Calculated properties

Formula	Space group	Case	Functional	Remark	Result
Co	Fm-3m	(110) surface, ending in Co over Co	r2SCAN	-	local magnetic moment of the topmost Co atoms 2.06 Bohr magnetons
Na2S2O6·2H2O	Pnma	(011) surface, ending in O over O and Na	r2SCAN	-	energy of filled surface states above the top of the valence band 0.36 eV; azimuthally averaged tensile surface stress 0.3 N/m
Se4V (11-1)	C2/c	top layer 2 Se, then Se, from the bulk band edges	r2SCAN+rVV10	-	ionization potential (IP) 5.0 eV
Ba2F2O9Ti4	C2/m	H interstitial, growth conditions giving the lowest defect formation energy	r2SCAN with HSE06 band edges	further charges may be stable	formation energy for E_F in the middle of the band gap -0.09 eV
Al3GaO6 (10-14)	R-3	top layer 4 O, then GaAl3, from the bulk band edges	HSE06	-	ionization potential (IP) 8.0 eV
Ge5STe4 (010)	Imm2	top layer GeTe, then GeTe, from the bulk band edges	r2SCAN+rVV10	-	ionization potential (IP) 4.4 eV
InF3	R-3c	(01-12) surface, ending in half a plane of F over F and In	r2SCAN	-	energy of filled surface states above the top of the valence band 1.83 eV; azimuthally averaged tensile surface stress 0.2 N/m
ScZn2	P63/mmc	(0001) surface, ending in half a plane of Sc over 3 Zn	r2SCAN	-	workfunction 3.1 eV